Calculated properties

## amorphous Ga-Zn-O with Ga:Zn = 2:1, O atom (neighbours Ga at 1.81 Å (which has 4 O), Zn at 1.93 Å (4 O), Ga at 1.93 Å (5 O); 3.43 Å from the defect) at an O vacancy (charge +2; the missing O was bonded to 2 Ga and 1 Zn; nearest metals Ga at 1.9 Å, Ga at 2.0 Å, Zn at 2.0 Å, Zn at 3.2 Å and Ga at 3.3 Å)
r2SCAN results
remark: such values missed their lab check; a learned potential made the glass; includes a lasting rearrangement of the glass
electric quadrupole coupling constant C_Q of the O-17 nucleus: 5.44 MHz
electric field gradient asymmetry parameter: 0.31